First-principles data

* HfO2 with a crystalline HfZrN2 overlayer, with 2 interfacial O atoms per nm²: DFT-r2SCAN (remark: a learned potential made the glass) vacuum work function of the separated metal slab 4.510 eV, unrelaxed work of adhesion 4.008 J/m²
* c-BN(110)/Gd2O3(110) heterojunction: r2SCAN+rVV10 with HSE06 band edges (remark: 4f levels left out) valence band offset of BN with respect to Gd2O3 0.90 eV, conduction band offset of BN with respect to Gd2O3 1.30 eV
* InP(110)/CuInSe2(110): r2SCAN+rVV10 interfacial work of separation 1.39 J/m², shortest interatomic distance across the interface 2.22 Å, interfacial dipole step Δ_dip -0.17 eV
* P-62m Yb3Si5(10-10) on P63mc CdBr2(0001) [4H polytype]: r2SCAN+rVV10 shortest interatomic distance across the interface 3.06 Å, interface dipole (ID) -0.53 eV
* BiScO3(010)/ScAlN2(010) [wurtzite (10-10)] heterojunction: r2SCAN+rVV10 with HSE06 band edges valence band offset of BiScO3 with respect to ScAlN2 -1.48 eV, conduction band offset of BiScO3 with respect to ScAlN2 -2.10 eV
* AlN(0001)B/6H SiC(0001)A heterojunction, fit 3: r2SCAN+rVV10 with HSE06 band edges (remark: this method missed its lab check) conduction band offset of AlN with respect to SiC 0.28 eV
* P4132 Mo3Al2C(100) on P213 RuGe(100): r2SCAN+rVV10 shortest interatomic distance across the interface 1.97 Å, interface dipole (ID) -0.35 eV
* Fm-3m ZrN(100) on Pm-3m CuAu3(100): r2SCAN+rVV10 interfacial work of separation 2.37 J/m², shortest interatomic distance across the interface 2.80 Å, contact potential difference (CPD) -2.98 eV
* Sb2Te(0001)/TbMg(110): r2SCAN+rVV10 interfacial work of separation 1.98 J/m², shortest interatomic distance across the interface 2.78 Å, contact potential difference (CPD) 0.77 eV
* ZnO/Mg0.0625Cd0.125Zn0.8125O heterojunction on GaN(10−10): HSE06+SOC (remark: this method failed a lab check: barrier for holes) valence band offset of ZnO with respect to Mg0.0625Cd0.125Zn0.8125O -0.034 eV
* HfB2 on diamond(110): r2SCAN with HSE06 band edges (remark: this method failed its lab check) n-SBH 4.14 eV, p-SBH 1.16 eV
* Xe(111)/YTaO4(010): r2SCAN+rVV10 interfacial work of separation 0.20 J/m², shortest interatomic distance across the interface 3.54 Å, interface dipole (ID) -0.24 eV
* Si substituting for Al or Ga at the Al0.5Ga0.5As/GaAs(001) interface, 2D concentration of 0.78×10¹⁴ atoms per cm²: DFT-r2SCAN E(solute at interface) − E(solute in bulk GaAs) 0.03 eV, E(solute at interface) − E(solute in bulk Al0.5Ga0.5As) -0.01 eV
* GeSn (Sn fraction 0.03125)/Al0.375Ga0.625P0.5Sb0.5 heterojunction on GaAs(110): HSE06+SOC (remark: this method failed a lab check: barrier for electrons) conduction band offset of Al0.375Ga0.625P0.5Sb0.5 with respect to Ge0.96875Sn0.03125 0.029 eV
* H as an interstitial at the interface of In0.5Al0.5P on In0.5Ga0.5P(001), 1.55×10¹⁴ per cm²: DFT-HSE06 interstitial site energy in the bulk-like region of In0.5Ga0.5P, referenced to the main interfacial site -0.05 eV, interfacial interstitial energy relative to the main interface site 0.00 eV, interstitial site energy in the bulk-like region of In0.5Al0.5P, referenced to the main interfacial site 0.03 eV
* P-43n Ag3PO4(100) on P42/nmc ZrO2(001): r2SCAN+rVV10 with HSE06 band edges valence band offset of Ag3PO4 with respect to ZrO2 1.51 eV, conduction band offset of Ag3PO4 with respect to ZrO2 -2.42 eV